Calculated properties

Crystal	Symmetry	System	Method	Result
antiperovskite Fe₃SnC	-	(310)-oriented surface	r2SCAN meta-GGA	surface energy γ 1.49 J/m^2
Y₃ZnIn₂	P3̄m1, No. 164	(011̄1)-oriented surface	r2SCAN meta-GGA	vacuum work function 3.50 eV
La₂O₂Te	I4/mmm, No. 139	gap: HSE06, wavelength: 589, thickness: 500	r²SCAN with independent particles and HSE06's gap, at long wavelengths	long-wavelength refractive index (IPA) 2.44; Δn(ω→0) in the IPA 0.136
Al2Si2O5(OH)4	P1	-	r2SCAN meta-GGA	ε∞ 2.47